Simulation summary

S substituting for N in ThCdNAs [R-3m] (1 in 8) was studied in HSE06 hybrid DFT (remark: doubtful: it includes the strain energy of another functional's geometry), where its substitution energy E<sub>sub</sub> equals 0.23 eV.
Calcium at the zirconium position in Th3P4-type Zr<sub>3</sub>N<sub>4</sub> (1-in-12 replacement) was studied in DFT-LDA (remark: doubtful: it includes the strain energy of another functional's geometry), where its substitution energy E<sub>sub</sub> equals 3.67 eV.